First-principles data

Calculations on PbPaF6 (Fm-3m, no. 225) with r2SCAN yield an electron effective mass of 2.10 m₀.
Calculations on ScRh6Si4 (P-6m2, no. 187) with r2SCAN yield an average Bader volume per Sc atom of 11.1 Å³, an average Bader volume per Rh atom of 16.8 Å³ and an average Bader volume per Si atom of 10.6 Å³.
With r2SCAN, we obtain for V3Mn2Fe (P4/mmm, no. 123) an avg. Bader charge (V) of 0.65 e, an avg. Bader charge (Mn) of -0.57 e and an avg. Bader charge (Fe) of -0.80 e.
With r2SCAN+U, we obtain for TlFe(SO4)2 (R-3, no. 148) an incompressibility of 31 GPa.
With r2SCAN, we obtain for SrAgF5 (C2/c, no. 15) an electron density-of-states effective mass of 6.6 m₀, an effective density of states in the conduction band at 300 K of 4.3e+20 cm^-3, an energy distance to the next-lowest conduction band with the same spin orientation of 0.00 eV, an effective mass (holes) of 1.9 m₀, a density-of-states mass md* for holes of 5.0 m₀ and a 300 K effective density of valence-band states NV of 2.8e+20 cm^-3.
With r2SCAN, we obtain for KNaAs2O6 (C2/c, no. 15) an average Bader volume per K atom of 17.8 Å³, an average Bader volume per Na atom of 9.6 Å³, an average Bader volume per As atom of 8.5 Å³ and an average Bader volume per O atom of 17.5 Å³.
With r2SCAN, we obtain for Cr3Co (Pm-3n, no. 223) (remark: metallic, and in good metals electrons carry most of the heat) a B/G of 1.23, a longitudinal wave velocity of 5.99 km/s, a shear sound velocity of 3.74 km/s, an average elastic wave velocity vm of 4.12 km/s, a Debye temp. of 541 K and a κph,min of 1.5 W m-1 K-1.
With r2SCAN, we obtain for Mo2Al8Si (C2/m, no. 12) a ΔHf of -0.17 eV atom⁻¹.
Calculations on HfFePtAl (F-43m, no. 216) with r2SCAN yield an imaginary dielectric function ε2 (interband only) at 0.5 eV of 52, an imaginary dielectric function ε2 (interband only) at 0.75 eV of 38, an imaginary dielectric function ε2 (interband only) at 1 eV of 29, an imaginary dielectric function ε2 (interband only) at 1.25 eV of 20, an imaginary dielectric function ε2 (interband only) at 1.5 eV of 17 and an imaginary dielectric function ε2 (interband only) at 2 eV of 13.
Calculations on Cs3CdIn3Br8 (R-3m, no. 166) with r2SCAN+rVV10 yield a ΔHf of -1.26 eV atom⁻¹.
With r2SCAN, we obtain for Gd3Ni (Pnma, no. 62) a 44 component of the elastic stiffness tensor in Voigt notation of 17.3 GPa, a 55 component of the elastic stiffness tensor in Voigt notation of 22.0 GPa and a 66 component of the elastic stiffness tensor in Voigt notation of 20.5 GPa.
Calculations on Ca2Pd2Al (Fdd2, no. 43) with r2SCAN yield an imaginary dielectric function ε2 (interband only) at 3 eV of 5.3 and an imaginary dielectric function ε2 (interband only) at 5 eV of 4.4.
Calculations on Sr2MnO4 (P21/c, no. 14) with r2SCAN+U yield a NN Mn–O separation of 1.76 angstrom and a NN Sr–O separation of 2.44 angstrom.
With HSE06, we obtain for CsRbKH3 (P21/m, no. 11) a calculated bandgap energy of 3.81 eV.
With r2SCAN, we obtain for the 119Sn Mössbauer spectrum of Pd3SnSb2 (P21/m, no. 11) an isomer shift at Sn nuclei (CaSnO3 or SnO2 standard) of 2.19 mm/s, a Sn quadrupole splitting of -0.91 mm/s, a Sn-site Vzz of 10.7 ×10²¹ V/m² and a Sn-site field-gradient asymmetry parameter of 0.44.
With r2SCAN+rVV10, we obtain for Mn2TaS6 (C2/m) a mean atomic volume of 19.5 A^3/atom.
With r2SCAN+rVV10, we obtain for C7H5IO (P212121, no. 19) a modulus of the iodine nuclear quadrupole coupling e²Qq/h of 1847 MHz and a max. NQR freq. (I) of 552 MHz.
Calculations on Sr6BiSb2As (P21/c, no. 14) with r2SCAN+rVV10 yield a mean atomic volume of 39.7 A^3/atom.
With r2SCAN+U, we obtain for Ca2MnAlO5 (Ima2) a B/G of 2.11, a longitudinal wave velocity of 7.77 km/s, a shear sound velocity of 4.19 km/s, an average elastic wave velocity vm of 4.68 km/s, a Debye temp. of 609 K and a κph,min of 1.7 W m-1 K-1.
Calculations on Li3Pa2PuTe6 (C2/m) with r2SCAN+rVV10 yield a NN Li–Te separation of 2.98 angstrom, a NN Pa–Te separation of 3.11 angstrom and a NN Pu–Te separation of 3.15 angstrom.
With r2SCAN+U, we obtain for Tutton salt Tl2Ni(SeO4)2·6H2O a Ni magnetic moment of 1.73 μB.
Calculations on La6Zn5 (Immm, no. 71) with r2SCAN yield an imaginary dielectric function ε2 (interband only) at 3 eV of 8.1 and an imaginary dielectric function ε2 (interband only) at 5 eV of 4.9.
With r2SCAN, we obtain for La2YCu9 (R-3m, no. 166) a ρ × λ (worst axis) of 24.6 ×10⁻¹⁶ Ω m².
With r2SCAN, we obtain for CsRbCdSn (P21/m, no. 11) an electron occupation of the 5p subshell per cesium atom of 6.0, an occupied Cs 5p band centre relative to the VBM of -10.14 eV, an electron occupation of the 4p subshell per rubidium atom of 6.0, an occupied Rb 4p band centre relative to the VBM of -12.60 eV, an electron occupation of the 4d subshell per cadmium atom of 10 and an occupied Cd 4d band centre relative to the VBM of -8.81 eV.